orthorhombic Bi<sub>2</sub>SrS<sub>4</sub> (space group Cmcm) | MACE-MPA-0+D3(BJ) (machine-learned potential) | G<sub>VRH</sub> 23.37 GPa | modulus of elasticity (Hill average) 62.20 GPa | relative energy vs. the R3m polymorph -217.2 meV per atom | Hill-averaged Poisson ratio 0.331 | isotropic aggregate V<sub>P</sub> 3.970 km/s | aggregate shear-wave velocity V<sub>S</sub> 1.997 km/s
Ti6AgSe8 (space group R-3) | SevenNet-l3i5 (machine-learned potential) | G<sub>VRH</sub> 12.20 GPa | modulus of elasticity (Hill average) 33.30 GPa | second-order elastic constant C<sub>11</sub> 48.85 GPa | second-order elastic constant C<sub>12</sub> 24.81 GPa | second-order elastic constant C<sub>13</sub> 36.78 GPa | second-order elastic constant C<sub>33</sub> 115.0 GPa